DFT results

When a neutral Se monovacancy (site 1 of 5) in a sheet of Sn₃SSe₅ (supercell size: 27 atoms) is calculated with PBE, the ionization energy is 5.39 eV. We ran PBE+D3(BJ) on the (0001) face of hexagonal germanium oxide (5.7 Å thick) and found that its ionization energy is 7.87 eV.